First-principles data

At the r2SCAN+rVV10 level, (cyclopentadienyl)tris(dimethylamido)hafnium adsorbed on a full inhibitor layer of C6H6 (bound by C6H6 → C6H6*; 2.5 per nm²) on clean Ru(0001) (1.57 nm² of surface per supercell) shows a minimum molecule–inhibitor H–H distance of 2.04 Å, a precursor Hf height above the top non-hydrogen atom of the undisturbed layer of 4.3 Å and a sum of the Bader net atomic charges over the adsorbed molecule of 0.01 e.